Compound; Space group; Theory; Result
CsUWO₆; #74; r2SCAN+U; "electron effective mass along the a axis 0.62 mₑ; electron effective mass along [001] 1.2 mₑ; electron effective mass along [010] 2.2 mₑ"
Sm₂MgIrO₆; #14; r2SCAN; "electron effective mass along [010] 4.1 mₑ; effective mass of electrons at an angle of 13° to the normal of the ab plane 17 mₑ; electron effective mass in a direction tilted 13 degrees from the a axis 40 mₑ"